{"compound": "diffusion of the substitutional Ti–Al-vacancy pair along the Σ3 (112)[1-10] STGB of CsCl-type IrAl", "method": "RPBE", "remark": "not checked against measurements", "[1-10] migration barrier [eV]": 2.56, "[11-1] migration barrier [eV]": 3.35, "minimum migration barrier over directions, relative to the bulk value [eV]": -0.72, "migration barrier in the easiest direction minus the bulk's, plus the segregation energy [eV]": -0.65}
{"compound": "amorphous indium-gallium oxide (1:1 In:Ga)", "system": "O atom (bonded to 3 In and 1 Ga; 2.72 Å from the defect) at an O vacancy holding two H (charge +2; as one H on metal and a hydroxyl; the missing O was bonded to 3 Ga; nearest metals Ga at 1.9 Å, Ga at 2.0 Å, Ga at 2.4 Å, In at 3.3 Å and Ga at 3.3 Å)", "method": "r2SCAN meta-GGA", "remark": "such values missed their lab check; a learned potential made the glass", "¹⁷O quadrupolar coupling constant C_Q [MHz]": -1.66, "η_Q": 0.24}